Relaxed structures from a DFT study of these cases, among others:
- the reaction 1/2 Cl2(g) → Cl(surface) on TiN(111), with a full layer of O in the places of the next N, after adsorbing 3.2 Cl per nm²
- the reaction Cl(g) → Cl(surface) on TiN(111), with a full layer of O in the places of the next N, after adsorbing 3.2 Cl per nm²
- the reaction HCl(g) → Cl(surface) + 1/2 H2(g) on TiN(111), with a full layer of O in the places of the next N, after adsorbing 3.2 Cl per nm²
- the removal of one surface atom as TiCl(g) on TiN(111), with a full layer of O in the places of the next N, after adsorbing 3.2 Cl per nm²
- the reaction 1/2 Cl2(g) → Cl(surface) on TiN(111), with a full layer of O in the places of the next N, after adsorbing 6.5 Cl per nm²
- the reaction Cl(g) → Cl(surface) on TiN(111), with a full layer of O in the places of the next N, after adsorbing 6.5 Cl per nm²
- the reaction HCl(g) → Cl(surface) + 1/2 H2(g) on TiN(111), with a full layer of O in the places of the next N, after adsorbing 6.5 Cl per nm²
- the removal of one surface atom as TiCl3(g) on TiN(111), with a full layer of O in the places of the next N, after adsorbing 6.5 Cl per nm²

They can include metastable forms and reference structures, such as a clean host or a free molecule. Learned potentials proposed many of the starting structures, and made any amorphous part.

The starting surface (N36O24Ti48), relaxed in r2SCAN+rVV10 with the first 48 atoms held:
108
Lattice="10.3475 0 0 -5.1737 8.9612 0 0 0 29" pbc="T T F"
O 1.725 0 2
O 6.898 0 2
O -0.862 1.494 2
O 4.311 1.494 2
O 1.725 2.987 2
O 6.898 2.987 2
O -0.862 4.481 2
O 4.311 4.481 2
O -3.449 5.974 2
O 1.725 5.974 2
O -0.862 7.468 2
O 4.312 7.468 2
Ti 3.449 0 2.95
Ti 8.623 0 2.95
Ti 0.862 1.494 2.95
Ti 6.036 1.494 2.95
Ti -1.725 2.987 2.95
Ti 3.449 2.987 2.95
Ti 0.862 4.481 2.95
Ti 6.036 4.481 2.95
Ti -1.725 5.974 2.95
Ti 3.449 5.974 2.95
Ti -4.311 7.468 2.95
Ti 0.862 7.468 2.95
N 0 0 4.17
N 5.174 0 4.17
N 2.587 1.494 4.17
N 7.761 1.494 4.17
N 0 2.987 4.17
N 5.174 2.987 4.17
N -2.587 4.481 4.17
N 2.587 4.481 4.17
N 0 5.974 4.17
N 5.174 5.974 4.17
N -2.587 7.468 4.17
N 2.587 7.468 4.17
Ti 1.725 0 5.389
Ti 6.898 0 5.389
Ti -0.862 1.494 5.389
Ti 4.311 1.494 5.389
Ti 1.725 2.987 5.389
Ti 6.898 2.987 5.389
Ti -0.862 4.481 5.389
Ti 4.311 4.481 5.389
Ti -3.449 5.974 5.389
Ti 1.725 5.974 5.389
Ti -0.862 7.468 5.389
Ti 4.312 7.468 5.389
N 3.449 0 6.607
N 8.623 0 6.607
N 0.862 1.494 6.608
N 6.036 1.494 6.607
N -1.724 2.987 6.607
N 3.449 2.987 6.608
N 0.863 4.481 6.607
N 6.037 4.481 6.607
N -1.724 5.974 6.607
N 3.449 5.974 6.608
N -4.311 7.468 6.607
N 0.863 7.468 6.608
Ti 0.001 0.001 7.815
Ti 5.175 0.002 7.815
Ti 2.587 1.494 7.816
Ti 7.761 1.494 7.814
Ti 0.001 2.988 7.816
Ti 5.175 2.988 7.814
Ti -2.587 4.482 7.814
Ti 2.586 4.481 7.816
Ti 0.001 5.974 7.815
Ti 5.175 5.974 7.815
Ti -2.585 7.468 7.815
Ti 2.588 7.468 7.816
N 1.725 -0.001 9.057
N 6.898 0 9.056
N -0.862 1.493 9.056
N 4.312 1.494 9.056
N 1.724 2.987 9.057
N 6.898 2.987 9.056
N -0.862 4.48 9.056
N 4.311 4.481 9.056
N -3.449 5.974 9.056
N 1.725 5.974 9.057
N -0.862 7.468 9.056
N 4.311 7.467 9.057
Ti 8.623 -0.001 10.302
Ti 0.863 1.494 10.299
Ti 6.035 1.492 10.299
Ti -1.724 2.986 10.298
Ti 3.449 2.986 10.297
Ti 0.863 4.48 10.302
Ti 6.036 4.479 10.299
Ti -1.726 5.972 10.299
Ti 3.448 5.974 10.301
Ti 0.861 7.466 10.298
Ti 6.035 7.467 10.3
Ti -1.727 8.96 10.301
O 0 0 11.225
O 5.174 0 11.224
O 2.588 1.492 11.224
O 7.76 1.494 11.224
O -0.001 2.987 11.225
O 5.175 2.986 11.224
O 2.587 4.48 11.225
O 7.76 4.48 11.224
O -0.001 5.973 11.224
O 5.174 5.975 11.224
O -2.586 7.467 11.225
O 2.587 7.468 11.225

The surface at one coverage (Cl3N36O24Ti48), relaxed in r2SCAN+rVV10 with the first 48 atoms held:
111
Lattice="10.3475 0 0 -5.1737 8.9612 0 0 0 29" pbc="T T F"
O 1.725 0 2
O 6.898 0 2
O -0.862 1.494 2
O 4.311 1.494 2
O 1.725 2.987 2
O 6.898 2.987 2
O -0.862 4.481 2
O 4.311 4.481 2
O -3.449 5.974 2
O 1.725 5.974 2
O -0.862 7.468 2
O 4.312 7.468 2
Ti 3.449 0 2.95
Ti 8.623 0 2.95
Ti 0.862 1.494 2.95
Ti 6.036 1.494 2.95
Ti -1.725 2.987 2.95
Ti 3.449 2.987 2.95
Ti 0.862 4.481 2.95
Ti 6.036 4.481 2.95
Ti -1.725 5.974 2.95
Ti 3.449 5.974 2.95
Ti -4.311 7.468 2.95
Ti 0.862 7.468 2.95
N 0 0 4.17
N 5.174 0 4.17
N 2.587 1.494 4.17
N 7.761 1.494 4.17
N 0 2.987 4.17
N 5.174 2.987 4.17
N -2.587 4.481 4.17
N 2.587 4.481 4.17
N 0 5.974 4.17
N 5.174 5.974 4.17
N -2.587 7.468 4.17
N 2.587 7.468 4.17
Ti 1.725 0 5.389
Ti 6.898 0 5.389
Ti -0.862 1.494 5.389
Ti 4.311 1.494 5.389
Ti 1.725 2.987 5.389
Ti 6.898 2.987 5.389
Ti -0.862 4.481 5.389
Ti 4.311 4.481 5.389
Ti -3.449 5.974 5.389
Ti 1.725 5.974 5.389
Ti -0.862 7.468 5.389
Ti 4.312 7.468 5.389
N 3.432 0 6.609
N 8.623 0.001 6.614
N 0.871 1.479 6.609
N 6.045 1.51 6.609
N 3.45 2.988 6.614
N 8.606 2.987 6.609
N 0.871 4.497 6.609
N 6.045 4.466 6.609
N -1.724 5.975 6.614
N 3.432 5.975 6.609
N -4.302 7.484 6.609
N 0.871 7.453 6.609
Ti 5.175 0.002 7.721
Ti 0.001 2.989 7.721
Ti 5.175 5.976 7.721
Ti 10.323 0.002 7.88
Ti 2.6 1.517 7.879
Ti 7.774 1.474 7.879
Ti 5.15 2.989 7.88
Ti -2.574 4.504 7.879
Ti 2.6 4.46 7.88
Ti -0.024 5.976 7.88
Ti -2.574 7.448 7.879
Ti 2.6 7.491 7.879
N 6.829 0.001 9.001
N 4.347 1.434 9.001
N -0.827 1.555 9.001
N 1.655 2.988 9.001
N -0.827 4.421 9.001
N 4.347 4.542 9.001
N 6.828 5.975 9.001
N 4.347 7.408 9.001
N -0.827 7.529 9.001
N 1.725 0.001 9.068
N 6.899 2.988 9.068
N 1.725 5.975 9.068
Ti 3.488 0.001 10.219
Ti 0.844 1.528 10.219
Ti 6.018 1.462 10.219
Ti -1.685 2.988 10.219
Ti 0.844 4.449 10.219
Ti 6.017 4.515 10.219
Ti 3.488 5.975 10.219
Ti 6.018 7.436 10.219
Ti 0.844 7.502 10.219
O 5.175 0.002 11.23
O 0.001 2.989 11.23
O 5.174 5.976 11.23
O 10.344 0.001 11.302
O 2.59 1.499 11.302
O 7.763 1.491 11.302
O 5.17 2.988 11.302
O -2.584 4.486 11.302
O 2.589 4.478 11.302
O -0.004 5.975 11.302
O -2.584 7.465 11.302
O 2.59 7.473 11.302
Ti 8.623 0.001 11.929
Ti 3.45 2.988 11.929
Ti -1.724 5.975 11.929
Cl 8.622 0.003 14.118
Cl 3.449 2.99 14.118
Cl -1.725 5.977 14.118

The surface at one coverage (Cl6N36O24Ti48), relaxed in r2SCAN+rVV10 with the first 48 atoms held:
114
Lattice="10.3475 0 0 -5.1737 8.9612 0 0 0 29" pbc="T T F"
O 1.725 0 2
O 6.898 0 2
O -0.862 1.494 2
O 4.311 1.494 2
O 1.725 2.987 2
O 6.898 2.987 2
O -0.862 4.481 2
O 4.311 4.481 2
O -3.449 5.974 2
O 1.725 5.974 2
O -0.862 7.468 2
O 4.312 7.468 2
Ti 3.449 0 2.95
Ti 8.623 0 2.95
Ti 0.862 1.494 2.95
Ti 6.036 1.494 2.95
Ti -1.725 2.987 2.95
Ti 3.449 2.987 2.95
Ti 0.862 4.481 2.95
Ti 6.036 4.481 2.95
Ti -1.725 5.974 2.95
Ti 3.449 5.974 2.95
Ti -4.311 7.468 2.95
Ti 0.862 7.468 2.95
N 0 0 4.17
N 5.174 0 4.17
N 2.587 1.494 4.17
N 7.761 1.494 4.17
N 0 2.987 4.17
N 5.174 2.987 4.17
N -2.587 4.481 4.17
N 2.587 4.481 4.17
N 0 5.974 4.17
N 5.174 5.974 4.17
N -2.587 7.468 4.17
N 2.587 7.468 4.17
Ti 1.725 0 5.389
Ti 6.898 0 5.389
Ti -0.862 1.494 5.389
Ti 4.311 1.494 5.389
Ti 1.725 2.987 5.389
Ti 6.898 2.987 5.389
Ti -0.862 4.481 5.389
Ti 4.311 4.481 5.389
Ti -3.449 5.974 5.389
Ti 1.725 5.974 5.389
Ti -0.862 7.468 5.389
Ti 4.312 7.468 5.389
N 3.452 0.004 6.604
N 8.623 0 6.604
N 0.864 1.498 6.604
N 6.031 1.493 6.604
N 3.449 2.987 6.574
N 8.618 2.987 6.586
N 0.864 4.476 6.604
N 6.031 4.481 6.604
N -1.725 5.974 6.603
N 3.452 5.971 6.604
N -4.309 7.473 6.586
N 0.865 7.463 6.586
Ti 7.776 1.549 7.827
Ti 2.624 1.558 7.846
Ti -0.083 2.986 7.838
Ti 5.099 2.987 7.846
Ti 2.625 4.417 7.846
Ti 7.778 4.426 7.827
Ti 0.038 6.017 7.827
Ti 5.215 6.047 7.838
Ti -2.643 7.478 7.827
Ti 2.531 7.455 7.827
Ti -5.136 8.92 7.827
Ti 0.042 8.89 7.838
N 1.763 0.066 9.007
N 6.941 0.06 8.988
N 4.35 1.429 8.997
N 9.516 1.427 8.988
N 1.649 2.987 8.998
N 6.823 2.988 9.009
N -0.832 4.547 8.987
N 4.349 4.546 8.997
N -3.407 5.915 8.988
N 1.763 5.909 9.008
N -0.935 7.461 8.988
N 4.238 7.475 8.989
Ti 8.623 0.001 10.145
Ti -1.724 5.974 10.145
Ti 3.438 0.073 10.237
Ti 0.939 1.519 10.239
Ti 5.978 1.549 10.236
Ti 5.981 4.435 10.234
Ti 0.936 4.456 10.238
Ti 3.434 5.902 10.234
O 2.578 1.471 11.23
O -0.042 2.988 11.245
O 5.192 2.992 11.231
O 2.575 4.498 11.231
O 5.196 6.012 11.246
O 0.021 8.924 11.246
O -0.012 0.028 11.277
O 7.743 1.47 11.278
O -2.602 4.506 11.277
O -0.013 5.948 11.276
O -2.557 7.469 11.276
O 2.616 7.466 11.278
Ti 8.578 2.988 11.886
Ti 0.885 7.428 11.886
Ti -4.288 7.508 11.886
Ti 3.457 2.994 12.588
Cl 4.473 1.41 13.754
Cl 1.575 2.9 13.752
Cl 4.316 4.664 13.757
Cl 8.456 2.998 14.061
Cl 0.938 7.312 14.06
Cl -4.215 7.616 14.06

The surface at one coverage (Cl6N36O24Ti48), relaxed in r2SCAN+rVV10 with the first 48 atoms held:
114
Lattice="10.3475 0 0 -5.1737 8.9612 0 0 0 29" pbc="T T F"
O 1.725 0 2
O 6.898 0 2
O -0.862 1.494 2
O 4.311 1.494 2
O 1.725 2.987 2
O 6.898 2.987 2
O -0.862 4.481 2
O 4.311 4.481 2
O -3.449 5.974 2
O 1.725 5.974 2
O -0.862 7.468 2
O 4.312 7.468 2
Ti 3.449 0 2.95
Ti 8.623 0 2.95
Ti 0.862 1.494 2.95
Ti 6.036 1.494 2.95
Ti -1.725 2.987 2.95
Ti 3.449 2.987 2.95
Ti 0.862 4.481 2.95
Ti 6.036 4.481 2.95
Ti -1.725 5.974 2.95
Ti 3.449 5.974 2.95
Ti -4.311 7.468 2.95
Ti 0.862 7.468 2.95
N 0 0 4.17
N 5.174 0 4.17
N 2.587 1.494 4.17
N 7.761 1.494 4.17
N 0 2.987 4.17
N 5.174 2.987 4.17
N -2.587 4.481 4.17
N 2.587 4.481 4.17
N 0 5.974 4.17
N 5.174 5.974 4.17
N -2.587 7.468 4.17
N 2.587 7.468 4.17
Ti 1.725 0 5.389
Ti 6.898 0 5.389
Ti -0.862 1.494 5.389
Ti 4.311 1.494 5.389
Ti 1.725 2.987 5.389
Ti 6.898 2.987 5.389
Ti -0.862 4.481 5.389
Ti 4.311 4.481 5.389
Ti -3.449 5.974 5.389
Ti 1.725 5.974 5.389
Ti -0.862 7.468 5.389
Ti 4.312 7.468 5.389
N 3.452 0.004 6.605
N 8.623 0 6.604
N 0.864 1.498 6.604
N 6.03 1.493 6.604
N 3.449 2.987 6.575
N 8.618 2.987 6.587
N 0.864 4.476 6.605
N 6.031 4.481 6.605
N -1.725 5.974 6.604
N 3.452 5.97 6.604
N -4.308 7.472 6.587
N 0.865 7.463 6.587
Ti 7.777 1.548 7.826
Ti 2.624 1.558 7.847
Ti -0.083 2.987 7.838
Ti 5.1 2.987 7.847
Ti 2.625 4.417 7.848
Ti 7.777 4.426 7.828
Ti 0.039 6.016 7.828
Ti 5.216 6.045 7.837
Ti -2.642 7.479 7.828
Ti 2.531 7.455 7.826
Ti -5.136 8.919 7.827
Ti 0.041 8.889 7.838
N 1.763 0.065 9.008
N 6.941 0.059 8.986
N 4.349 1.428 8.997
N 9.515 1.427 8.986
N 1.65 2.988 8.997
N 6.823 2.988 9.008
N -0.831 4.547 8.989
N 4.35 4.545 8.997
N -3.407 5.914 8.99
N 1.762 5.909 9.008
N -0.936 7.462 8.989
N 4.239 7.476 8.987
Ti 8.623 0.001 10.145
Ti -1.724 5.974 10.147
Ti 3.435 0.078 10.24
Ti 0.934 1.519 10.236
Ti 5.978 1.544 10.235
Ti 5.978 4.431 10.238
Ti 0.94 4.456 10.241
Ti 3.437 5.903 10.233
O 2.57 1.478 11.231
O -0.041 2.985 11.246
O 5.193 2.98 11.232
O 2.584 4.502 11.232
O 5.194 6.012 11.247
O 0.023 8.926 11.246
O -0.013 0.027 11.276
O 7.744 1.469 11.276
O 7.745 4.505 11.279
O -0.013 5.947 11.279
O -2.556 7.469 11.279
O 2.617 7.466 11.276
Ti 8.578 2.986 11.886
Ti 0.886 7.429 11.886
Ti -4.289 7.508 11.886
Ti 3.453 2.991 12.588
Cl 4.3 1.309 13.754
Cl 1.574 3.092 13.755
Cl 4.481 4.565 13.756
Cl 8.453 2.977 14.06
Cl 0.955 7.324 14.06
Cl -4.231 7.623 14.06

The surface at one coverage (Cl9N36O24Ti48), relaxed in r2SCAN+rVV10 with the first 48 atoms held:
117
Lattice="10.3475 0 0 -5.1737 8.9612 0 0 0 29" pbc="T T F"
O 1.725 0 2
O 6.898 0 2
O -0.862 1.494 2
O 4.311 1.494 2
O 1.725 2.987 2
O 6.898 2.987 2
O -0.862 4.481 2
O 4.311 4.481 2
O -3.449 5.974 2
O 1.725 5.974 2
O -0.862 7.468 2
O 4.312 7.468 2
Ti 3.449 0 2.95
Ti 8.623 0 2.95
Ti 0.862 1.494 2.95
Ti 6.036 1.494 2.95
Ti -1.725 2.987 2.95
Ti 3.449 2.987 2.95
Ti 0.862 4.481 2.95
Ti 6.036 4.481 2.95
Ti -1.725 5.974 2.95
Ti 3.449 5.974 2.95
Ti -4.311 7.468 2.95
Ti 0.862 7.468 2.95
N 0 0 4.17
N 5.174 0 4.17
N 2.587 1.494 4.17
N 7.761 1.494 4.17
N 0 2.987 4.17
N 5.174 2.987 4.17
N -2.587 4.481 4.17
N 2.587 4.481 4.17
N 0 5.974 4.17
N 5.174 5.974 4.17
N -2.587 7.468 4.17
N 2.587 7.468 4.17
Ti 1.725 0 5.389
Ti 6.898 0 5.389
Ti -0.862 1.494 5.389
Ti 4.311 1.494 5.389
Ti 1.725 2.987 5.389
Ti 6.898 2.987 5.389
Ti -0.862 4.481 5.389
Ti 4.311 4.481 5.389
Ti -3.449 5.974 5.389
Ti 1.725 5.974 5.389
Ti -0.862 7.468 5.389
Ti 4.312 7.468 5.389
N 3.465 0.028 6.62
N 0.878 1.521 6.62
N 6.028 1.481 6.597
N -1.709 3.015 6.62
N 3.442 2.974 6.597
N 0.854 4.468 6.597
N 6.052 4.508 6.62
N -1.731 5.961 6.597
N 3.465 6.002 6.62
N 0.878 7.495 6.62
N 6.028 7.455 6.597
N 3.442 8.948 6.597
Ti 0.023 0.04 7.75
Ti 5.196 3.027 7.75
Ti 0.023 6.014 7.75
Ti 7.783 1.533 7.751
Ti 2.609 4.52 7.751
Ti -2.564 7.507 7.751
Ti 2.582 1.485 7.951
Ti -0.005 2.979 7.951
Ti 7.756 4.472 7.951
Ti 5.169 5.966 7.951
Ti 2.582 7.459 7.951
Ti -0.005 8.953 7.951
N 9.455 1.448 8.908
N 6.874 2.938 8.908
N 4.281 4.435 8.908
N 1.7 5.925 8.908
N -0.893 7.422 8.908
N -3.474 8.912 8.908
N 6.952 0.094 9.026
N 4.366 1.588 9.045
N 1.779 3.081 9.026
N -0.808 4.575 9.045
N -3.395 6.068 9.026
N 4.366 7.563 9.045
Ti 8.72 0.172 10.134
Ti 6.137 1.663 10.134
Ti 3.546 3.159 10.134
Ti 0.963 4.651 10.134
Ti -1.628 6.146 10.134
Ti -4.211 7.638 10.134
O 7.688 1.368 11.328
O 5.173 2.985 11.288
O 2.514 4.355 11.328
O -0.001 5.972 11.288
O -2.66 7.342 11.328
O 5.173 8.959 11.288
Cl 5.162 0.026 11.927
Cl 2.615 1.496 11.926
Cl -0.012 3.013 11.926
Cl -2.558 4.483 11.926
Cl 5.162 6 11.927
Cl 2.615 7.47 11.926
Ti 0.411 0.711 12.965
Ti 5.584 3.698 12.964
Ti 0.411 6.686 12.964
Ti 7.35 0.782 13.097
Ti 2.176 3.769 13.097
Ti -2.998 6.756 13.097
O 9.078 0.775 13.637
O 6.48 2.275 13.637
O 3.904 3.762 13.637
O 1.306 5.262 13.637
O -1.27 6.749 13.637
O -3.868 8.249 13.637
Cl 1.296 2.245 14.747
Cl 6.47 5.232 14.748
Cl 1.296 8.219 14.747

The surface at one coverage (Cl12N36O24Ti48), relaxed in r2SCAN+rVV10 with the first 48 atoms held:
120
Lattice="10.3475 0 0 -5.1737 8.9612 0 0 0 29" pbc="T T F"
O 1.725 0 2
O 6.898 0 2
O -0.862 1.494 2
O 4.311 1.494 2
O 1.725 2.987 2
O 6.898 2.987 2
O -0.862 4.481 2
O 4.311 4.481 2
O -3.449 5.974 2
O 1.725 5.974 2
O -0.862 7.468 2
O 4.312 7.468 2
Ti 3.449 0 2.95
Ti 8.623 0 2.95
Ti 0.862 1.494 2.95
Ti 6.036 1.494 2.95
Ti -1.725 2.987 2.95
Ti 3.449 2.987 2.95
Ti 0.862 4.481 2.95
Ti 6.036 4.481 2.95
Ti -1.725 5.974 2.95
Ti 3.449 5.974 2.95
Ti -4.311 7.468 2.95
Ti 0.862 7.468 2.95
N 0 0 4.17
N 5.174 0 4.17
N 2.587 1.494 4.17
N 7.761 1.494 4.17
N 0 2.987 4.17
N 5.174 2.987 4.17
N -2.587 4.481 4.17
N 2.587 4.481 4.17
N 0 5.974 4.17
N 5.174 5.974 4.17
N -2.587 7.468 4.17
N 2.587 7.468 4.17
Ti 1.725 0 5.389
Ti 6.898 0 5.389
Ti -0.862 1.494 5.389
Ti 4.311 1.494 5.389
Ti 1.725 2.987 5.389
Ti 6.898 2.987 5.389
Ti -0.862 4.481 5.389
Ti 4.311 4.481 5.389
Ti -3.449 5.974 5.389
Ti 1.725 5.974 5.389
Ti -0.862 7.468 5.389
Ti 4.312 7.468 5.389
N 3.456 0.012 6.607
N 0.866 1.491 6.609
N 6.034 1.504 6.602
N -1.718 2.992 6.601
N 3.449 2.981 6.595
N 0.847 4.476 6.605
N 6.039 4.483 6.634
N -1.74 5.971 6.613
N 3.46 5.964 6.608
N 0.857 7.465 6.611
N 6.031 7.47 6.602
N 3.462 8.946 6.601
Ti 5.214 0.058 7.832
Ti 7.744 1.461 7.801
Ti -0.001 2.933 7.837
Ti 2.574 4.494 7.833
Ti -0.068 5.96 7.824
Ti 2.606 7.399 7.825
Ti -2.562 7.473 7.843
Ti 0.045 0.017 7.855
Ti 2.561 1.526 7.865
Ti 5.263 2.975 7.909
Ti -2.609 4.562 7.932
Ti 5.126 5.923 7.92
N 7.01 2.984 8.907
N 1.761 3.067 8.934
N 4.278 4.382 8.906
N 1.632 5.954 8.929
N 6.827 6.074 8.919
N -3.392 8.922 8.922
N 1.793 8.866 8.94
N 4.24 1.534 8.96
N 9.389 1.469 8.977
N -0.85 4.381 9.005
N 4.357 7.529 8.967
N -0.832 7.56 8.984
Ti 8.46 2.986 10.265
Ti 3.644 3.111 10.343
Ti 0.845 4.504 10.32
Ti 0.835 7.432 10.328
Ti -1.721 8.913 10.344
Ti 3.393 8.951 10.272
Ti 6.042 7.278 10.386
O 10.31 0.006 11.202
O 7.72 1.407 11.215
O 2.599 1.552 11.168
O 0.027 2.946 11.215
O 2.614 4.495 11.222
O 0.196 5.948 11.156
O 2.544 7.49 11.211
O 0.021 8.914 11.153
O -2.753 7.746 11.253
O 4.965 6.208 11.403
O 5.03 2.791 11.456
Cl 7.736 4.52 11.688
Ti 0.897 1.467 11.837
Ti 5.976 1.524 12.341
Ti 3.422 6.003 12.311
O 6.938 2.27 13.672
Cl 1.362 5.819 13.722
Cl 4.55 0.612 13.807
Cl 4.279 4.579 13.915
Cl 3.824 7.745 13.88
Cl 1.026 1.582 13.992
Cl -2.309 4.906 15.223
Ti 7.327 2.845 15.333
Ti 2.844 6.09 15.664
Cl 8.864 1.598 16.241
Cl 1.567 7.616 16.549
Cl 5.555 2.699 16.584
Cl 2.106 4.244 16.573
Cl 4.739 6.384 16.735

The surface at one coverage (Cl18N36O24Ti48), relaxed in r2SCAN+rVV10 with the first 48 atoms held:
126
Lattice="10.3475 0 0 -5.1737 8.9612 0 0 0 29" pbc="T T F"
O 1.725 0 2
O 6.898 0 2
O -0.862 1.494 2
O 4.311 1.494 2
O 1.725 2.987 2
O 6.898 2.987 2
O -0.862 4.481 2
O 4.311 4.481 2
O -3.449 5.974 2
O 1.725 5.974 2
O -0.862 7.468 2
O 4.312 7.468 2
Ti 3.449 0 2.95
Ti 8.623 0 2.95
Ti 0.862 1.494 2.95
Ti 6.036 1.494 2.95
Ti -1.725 2.987 2.95
Ti 3.449 2.987 2.95
Ti 0.862 4.481 2.95
Ti 6.036 4.481 2.95
Ti -1.725 5.974 2.95
Ti 3.449 5.974 2.95
Ti -4.311 7.468 2.95
Ti 0.862 7.468 2.95
N 0 0 4.17
N 5.174 0 4.17
N 2.587 1.494 4.17
N 7.761 1.494 4.17
N 0 2.987 4.17
N 5.174 2.987 4.17
N -2.587 4.481 4.17
N 2.587 4.481 4.17
N 0 5.974 4.17
N 5.174 5.974 4.17
N -2.587 7.468 4.17
N 2.587 7.468 4.17
Ti 1.725 0 5.389
Ti 6.898 0 5.389
Ti -0.862 1.494 5.389
Ti 4.311 1.494 5.389
Ti 1.725 2.987 5.389
Ti 6.898 2.987 5.389
Ti -0.862 4.481 5.389
Ti 4.311 4.481 5.389
Ti -3.449 5.974 5.389
Ti 1.725 5.974 5.389
Ti -0.862 7.468 5.389
Ti 4.312 7.468 5.389
N 3.478 2.942 6.545
N -1.696 5.929 6.545
N 3.478 8.916 6.545
N 3.479 0.04 6.555
N 0.861 1.496 6.586
N 5.988 1.489 6.558
N -1.695 3.027 6.555
N 0.815 4.476 6.558
N 6.034 4.483 6.586
N 3.479 6.014 6.555
N 0.861 7.47 6.586
N 5.988 7.463 6.558
Ti 5.149 0.033 7.79
Ti 2.62 1.486 7.835
Ti -0.024 3.02 7.79
Ti 5.162 2.953 7.828
Ti -2.553 4.474 7.835
Ti -0.011 5.94 7.828
Ti 5.149 6.007 7.79
Ti 2.62 7.461 7.835
Ti 5.162 8.927 7.828
N 1.669 0.114 8.929
N 4.289 1.51 8.945
N 6.843 3.101 8.929
N -0.885 4.497 8.945
N 1.669 6.088 8.929
N 4.289 7.484 8.945
N -0.739 1.483 8.955
N 1.671 2.871 8.962
N 4.435 4.47 8.955
N 6.844 5.858 8.962
N -0.739 7.457 8.954
N 1.671 8.845 8.962
Ti 7.751 1.501 9.375
Ti 2.577 4.489 9.375
Ti -2.597 7.476 9.375
Ti 0.809 1.574 10.268
Ti 5.983 4.561 10.268
Ti 0.809 7.548 10.268
Ti 4.225 1.51 11.021
Ti -0.949 4.497 11.02
Ti 4.225 7.485 11.021
O 5.09 -0.001 11.142
O -0.084 2.987 11.142
O 5.09 5.974 11.141
O 0.213 0.009 11.218
O 5.387 2.997 11.218
O 0.213 5.984 11.218
O 2.401 1.197 11.489
O 7.574 4.184 11.489
O 2.401 7.171 11.489
Cl 7.837 1.189 11.648
Cl 2.663 4.176 11.648
Cl -2.511 7.163 11.648
Ti 1.386 0.179 12.884
Ti 6.56 3.166 12.884
Ti 1.386 6.152 12.884
Cl 4.677 1.851 13.557
Cl -0.497 4.839 13.557
Cl 4.676 7.825 13.556
Cl 0.64 1.946 13.898
Cl 5.814 4.933 13.898
Cl 0.64 7.92 13.898
O 7.632 2.567 14.205
O 2.458 5.554 14.205
O -2.716 8.541 14.205
Ti 7.848 2.237 15.968
Ti 2.675 5.224 15.968
Ti -2.499 8.211 15.968
Cl 7.938 0.096 16.32
Cl 2.765 3.083 16.32
Cl -2.409 6.07 16.32
Cl 4.467 0.123 16.827
Cl -0.706 3.11 16.827
Cl 4.467 6.097 16.827
Cl 1 0.059 17.087
Cl 6.174 3.046 17.087
Cl 1 6.033 17.087
